Computed values

When the (11-20) surface of GaAl4As5 in R3m (4.1 Å film) is calculated with GGA-PBE, the specific surface energy is 0.54 J/m2.

We ran PET-OMAD-S (machine-learned potential) on β-germanium(IV) nitride(0001) surface (film thickness 4.6 Å) and found that its specific surface energy is 2.17 J/m2.

We ran GGA-PBE on ScInO3(11-20) surface in R3c (film thickness 8.2 Å) and found that its specific surface energy is 1.24 J/m2.

When Cu5Co(001) surface in P2/m (film thickness 12.4 Å) is calculated with GGA-PBEsol, the specific surface energy is 1.70 J/m2.